DFT results

B3LYP-D4/C-PCM gives the second intermediate in the aqueous cleavage of the Si-Sb bond of SiH2(OH)-SbH2 (a cluster model of antimony-doped silicon) by HF (3 further explicit waters, etchant at 1 mol/L, associative path; at this point: with the bond broken and a new group on the center) a Si–Sb(leaving group) distance of 4.427 angstrom, an internuclear separation R(Si–F) of the new bond of 1.635 angstrom and a ∠(new ligand–central atom–leaving group) of 90 degrees.

B3LYP-D4/C-PCM predicts that the second transition state in the aqueous cleavage of the Si-Sb bond of SiH2(OH)-SbH2 (a cluster model of antimony-doped silicon) by HF2⁻ (3 further explicit waters, etchant at 1 mol/L, associative path; at this point: Si-Sb breaks and H transfer) has a Si–Sb(leaving group) distance of 3.334 angstrom and an imag. freq. (abs. value) of 53 cm-1.